Simulation summary

crystal	space group	case	functional	remark	principal ¹⁸³W hyperfine coupling constant (smallest in magnitude) [MHz]	principal ¹⁸³W hyperfine coupling constant (second largest in magnitude) [MHz]	¹⁸³W principal hyperfine coupling constant of largest magnitude [MHz]
monoclinic HfO2	P21/c	W_Hf–Sc_Hf, charge -1, spin 1, about C1 symmetry, nucleus: W with 7 O at 1.99 to 2.21 Å, part of the defect and with the most spin	HSE06	transition-metal guests' couplings missed their lab check; much of the isotropic part may be the PAW potential's error; the PAW potential made test molecules' isotropic parts too large; the orbital term is left out, and may be large; the isotropic part lacks core polarization; in a test radical the isotropic part was over 25% off the all-electron value	-157	-178	-198